Simulation summary

DFT-PBEsol gives hafnium titanate (Pmc2₁, No. 26) a cell length a of 3.856 Å, a cell length b of 9.310 Å, a cell length c of 6.140 Å, a crystallographic density D_x of 4.374 g cm⁻³, a ⟨d_NN⟩ of 1.893 Å and a minimum distance between any two atoms of 1.786 Å. Experiment gives HfTiO4 (Pbcn) a density of 7.21 g/cm³.
DFT-PBE predicts that the (100) surface plane of FeNiB₂ (Pmn2₁, No. 31) (9.2 Å film) (remark: doubtful) has a surface energy σ of 3.0 J/m².
DFT-PBE predicts that a neutral Li interstitial in Zr3HfO8 (Amm2) (24-atom cell, from the pure elements) has a ΔE_f of 1.7 eV.
DFT-HSE06 predicts that the (010) surface plane of GeSc₂SeTe₃ (Imm2, No. 44) (8.8 Å film) has a theoretical E_g (direct) of 1.301 eV.
B3LYP+D3(BJ) gives SiGeN₂O (P2₁, No. 4) (remark: doubtful: it includes the strain energy of another functional's geometry) a mixing energy relative to Si₂N₂O and Ge₂N₂O in the Cmc21 structure of 2.632 meV/atom.
DFT-r2SCAN predicts that a neutral Mo monovacancy (next to 8 Mo) in Mo₃Re (P4/mmm, No. 123) (32-atom cell) has an electronic density of states near the Fermi level (within about 0.4 eV) of 0.767 states/eV per atom.
AM05 predicts that Hg substituting for Na (site 1 of 2) in Na4LiF5 (R-3m) (1 in 12) (remark: doubtful) has a net spin magnetic moment per cell of 0.123 μ_B and a maximum atom-resolved spin moment of 0.056 μ_B.
AM05 predicts that Tc2Al (I4/mmm) has an electronic density of states near the Fermi level (within about 0.4 eV) of 0.482 states/eV per atom.